1. B1 tantalum carbide, neutral O interstitial defect, 32 atoms/cell: DFT-PBE DOS within ~0.4 eV of E<sub>F</sub> 0.302 states/eV per atom
2. ordered MoGe<sub>1.25</sub>Si<sub>0.75</sub> (No. 6), As-on-Ge substitution (site 1 of 5), x_As = 10%: DFT-PBEsol DOS within ~0.4 eV of E<sub>F</sub> 0.143 states/eV per atom
3. Al<sub>2</sub>Hf<sub>3</sub>NiTi<sub>3</sub> (No. 38): DFT-PBE DOS within ~0.4 eV of E<sub>F</sub> 1.012 states/eV per atom
4. hP12-WB2 (P63/mmc), neutral B vacancy (site 1 of 3), 48-atom cell: DFT-PBEsol DOS within ~0.4 eV of E<sub>F</sub> 0.300 states/eV per atom
5. ordered Si<sub>1.5</sub>Ge<sub>0.5</sub>C (No. 119), N-on-C substitution, x_N = 25%: LAK DOS within ~0.4 eV of E<sub>F</sub> 0.149 states/eV per atom
6. In<sub>2</sub>Mg<sub>5</sub> (No. 12), Ga-on-In substitution (site 2 of 2), x_Ga = 12.5%: DFT-PBE DOS within ~0.4 eV of E<sub>F</sub> 0.368 states/eV per atom
7. C<sub>2</sub>Mo<sub>3</sub>N<sub>2</sub>Nb (No. 156), O-on-N substitution (next to 3 Mo and 3 Nb), (0001)-oriented, in-plane biaxial strain of +1.2%, 1 of 8 sites doped: DFT-r2SCAN DOS within ~0.4 eV of E<sub>F</sub> 0.309 states/eV per atom
8. Ta2WMoC4 (C2): DFT-PBE DOS within ~0.4 eV of E<sub>F</sub> 0.534 states/eV per atom
9. Ge<sub>3</sub>PbSi<sub>2</sub> (No. 156), As-on-Ge substitution (next to 1 Pb and 3 Si), in-plane biaxial strain of +0.75%, (0001) orientation (pseudocubic {111}), 1-in-12 substitution: rVV10 DOS within ~0.4 eV of E<sub>F</sub> 0.272 states/eV per atom
10. HfNbC2 (R-3m), Ti substituting for Nb, 1 in 7: AM05 DOS within ~0.4 eV of E<sub>F</sub> 0.296 states/eV per atom
11. C<sub>3</sub>Ta<sub>2</sub>Zr (No. 164), neutral antisite Ta on the Zr sublattice, 24 atoms/cell: r2SCAN+rVV10 DOS within ~0.4 eV of E<sub>F</sub> 0.293 states/eV per atom
12. PPd<sub>3</sub> (No. 62): DFT-PBE DOS within ~0.4 eV of E<sub>F</sub> 0.384 states/eV per atom
13. AlPdY (No. 157), neutral vacancy on the Pd sublattice (next to 3 Al and 6 Y), 27 atoms/cell: LAK DOS within ~0.4 eV of E<sub>F</sub> 0.625 states/eV per atom
14. AsPtSr (No. 194), Ca-on-Sr substitution, x_Ca = 12.5%: DFT-PBE (remark: doubtful) DOS within ~0.4 eV of E<sub>F</sub> 0.539 states/eV per atom
15. CGeSi<sub>2</sub> (No. 160), neutral vacancy on the Ge sublattice, 28 atoms/cell: DFT-r2SCAN DOS within ~0.4 eV of E<sub>F</sub> 0.131 states/eV per atom
16. nickel oxide (NiO) (No. 225), F-on-O substitution, 1/16 substitution: vdW-DF2 (remark: doubtful: the cells may be in different spin or electronic states, so their differences needn't come from the stated change) DOS within ~0.4 eV of E<sub>F</sub> 0.484 states/eV per atom, spin polarisation in the vicinity of the Fermi level -14.24 %, total magnetic moment per cell 28.6 μ_B, largest local spin magnetic moment μ<sub>spin</sub> 1.482 μ_B
17. Nb4AsP3 (Pmm2), under -2% of biaxial strain in the (001) plane ({001} on the underlying tetragonal axes): WC DOS within ~0.4 eV of E<sub>F</sub> 0.286 states/eV per atom
18. YCI, neutral C vacancy in a sheet, 24-atom cell: DFT-PBEsol DOS within ~0.4 eV of E<sub>F</sub> 0.239 states/eV per atom
19. ordered InP<sub>0.5</sub>Sb<sub>0.5</sub> (No. 160), neutral antisite P on the In sublattice (next to 3 P and 1 Sb), 28 atoms/cell: WC DOS within ~0.4 eV of E<sub>F</sub> 0.109 states/eV per atom
20. SrNbO3 (R-3m): DFT-r2SCAN DOS within ~0.4 eV of E<sub>F</sub> 0.234 states/eV per atom
21. NNbTa (No. 156), neutral antisite Nb on the Ta sublattice, 27 atoms/cell: DFT-PBEsol DOS within ~0.4 eV of E<sub>F</sub> 0.415 states/eV per atom
22. ordered NiGe<sub>0.5</sub>Si<sub>0.5</sub> (No. 11), neutral vacancy on the Ni sublattice (site 1 of 2), 32 atoms/cell: DFT-PBE DOS within ~0.4 eV of E<sub>F</sub> 0.327 states/eV per atom
23. As<sub>2</sub>PTa<sub>3</sub> (No. 63): DFT-PBEsol DOS within ~0.4 eV of E<sub>F</sub> 0.335 states/eV per atom, E<sub>mix</sub> (ref. TaAs and TaP, both P63/mmc) 6.484 meV atom⁻¹
24. Hf2Zr2N3 (R3m): DFT-r2SCAN (remark: doubtful) DOS within ~0.4 eV of E<sub>F</sub> 0.407 states/eV per atom